LAK on r²SCAN geometries gives an O atom (bonded to 1 In and 2 Ga; 3.81 Å from the defect) at interstitial H (charge -1; as a hydroxyl; nearest metals Ga at 2.4 Å, In at 2.7 Å, Ga at 2.7 Å, In at 2.9 Å and Ga at 3.2 Å) in a-InGaZnO4 cooled at a rate of 3 × 10¹² K/s (remark: such values missed their lab check; a learned potential made the glass; it may ionize in a larger cell; metals trap two of the electrons, and in HSE06 such forms are almost never as stable as charge +1) a ¹⁷O quadrupole coupling C_Q (eQV_zz/h) of 5.14 MHz.